Calculated properties

r²SCAN gives rhombohedral F$_{6}$PdRu (R$\bar{3}$) ((0001) plane strained biaxially by -1%) a unit-cell edge length a of 4.980 Å, a lattice parameter c of 14.31 Å, a mass density of 5.208 g/cm³, a nearest-neighbor distance averaged over all atoms of 1.953 Å, a shortest Pd–neighbor distance in the first coordination shell of 2.155 Å and a first-shell Pd bond distance (max.) of 2.155 Å.

r²SCAN predicts that CaZrGeO5 (C2/c) has a unit-cell edge length a of 6.841 Å, a lattice parameter b of 9.148 Å, a lattice parameter c of 7.455 Å, a mass density of 4.397 g/cm³, a nearest-neighbor distance averaged over all atoms of 1.882 Å and a conventional unit-cell parameter β of 113.2 °.

HSE predicts that monoclinic BaSe$_{3}$Si (C2/m) has a unit-cell edge length a of 11.52 Å, a lattice parameter b of 9.414 Å, a lattice parameter c of 5.444 Å, a mass density of 4.538 g/cm³, a nearest-neighbor distance averaged over all atoms of 2.465 Å and a conventional unit-cell parameter β of 94.36 °.

r²SCAN predicts that tetragonal NbPd$_{4}$ (I4/m) ((001) plane strained biaxially by -1.5%) has a unit-cell edge length a of 6.201 Å, a lattice parameter c of 3.926 Å, a mass density of 11.41 g/cm³, a nearest-neighbor distance averaged over all atoms of 2.759 Å, a shortest Nb–neighbor distance in the first coordination shell of 2.766 Å and a first-shell Nb bond distance (max.) of 2.773 Å.

r²SCAN predicts that monoclinic lead titanate (PbTiO$_{3}$) (P2$_{1}$/m) ((100) plane strained biaxially by +3%) has a unit-cell edge length a of 6.109 Å, a lattice parameter b of 3.955 Å, a lattice parameter c of 6.878 Å, a mass density of 6.368 g/cm³, a nearest-neighbor distance averaged over all atoms of 1.915 Å and a shortest O–neighbor distance in the first coordination shell of 1.760 Å. Experimentally, unstrained PbTiO3 (P4mm) has a density of 7.78 g/cm³ (ceramic).

r²SCAN gives CdCuOS (P4/nmm) a unit-cell edge length a of 3.805 Å, a lattice parameter c of 8.958 Å, a mass density of 5.736 g/cm³, a nearest-neighbor distance averaged over all atoms of 2.313 Å, a shortest Cu–neighbor distance in the first coordination shell of 1.934 Å and a first-shell Cu bond distance (max.) of 1.934 Å.

r²SCAN gives Ti2NbSi2 (P4/mbm) a unit-cell edge length a of 6.701 Å, a lattice parameter c of 3.416 Å, a mass density of 5.300 g/cm³, a nearest-neighbor distance averaged over all atoms of 2.506 Å, a shortest Nb–neighbor distance in the first coordination shell of 2.646 Å and a first-shell Nb bond distance (max.) of 2.646 Å.

HSE predicts that monoclinic Li$_{2}$STe$_{3}$Tl$_{2}$ (C2) has a unit-cell edge length a of 13.86 Å, a lattice parameter b of 6.389 Å, a lattice parameter c of 6.231 Å, a mass density of 5.584 g/cm³, a nearest-neighbor distance averaged over all atoms of 2.594 Å and a conventional unit-cell parameter β of 115.5 °.

HSE06+D3 predicts that CdI2-type vanadium diiodide (P$\bar{3}$m1) (ε_[1$\bar{1}$00] = +3%, uniaxial) has a unit-cell edge length a of 4.188 Å, a lattice parameter c of 6.812 Å, a mass density of 4.981 g/cm³, a nearest-neighbor distance averaged over all atoms of 2.855 Å, a shortest V–neighbor distance in the first coordination shell of 2.855 Å and a first-shell V bond distance (max.) of 2.886 Å. In the lab, unstrained VI2 (CdI2 type, P-3m1) shows a = 4.058, c = 6.753 Å. In the lab, unstrained VI2 (P-3m1) shows a density of 5.25 g/cm³ (X-ray density).

HSE06+D3 gives monoclinic ordered Sr$_{0.5}$Ca$_{0.5}$I$_{2}$ (P2/m) ((100) plane strained biaxially by -1%) a unit-cell edge length a of 7.204 Å, a lattice parameter b of 4.602 Å, a lattice parameter c of 8.001 Å, a mass density of 3.977 g/cm³, a nearest-neighbor distance averaged over all atoms of 3.169 Å and a shortest I–neighbor distance in the first coordination shell of 3.147 Å.

r²SCAN gives tetragonal InNSc$_{2}$Y (P4/mmm) (ε_[110] = -0.75%, uniaxial) a unit-cell edge length a of 4.488 Å, a lattice parameter c of 4.756 Å, a mass density of 5.333 g/cm³, a nearest-neighbor distance averaged over all atoms of 2.454 Å, a shortest N–neighbor distance in the first coordination shell of 2.244 Å and a first-shell N bond distance (max.) of 2.378 Å.

HSE predicts that cubic GaIrMgTi (F$\bar{4}$3m) has a unit-cell edge length a of 6.190 Å, a mass density of 9.357 g/cm³, a nearest-neighbor distance averaged over all atoms of 2.680 Å, a shortest Ti–neighbor distance in the first coordination shell of 2.680 Å and a first-shell Ti bond distance (max.) of 2.680 Å.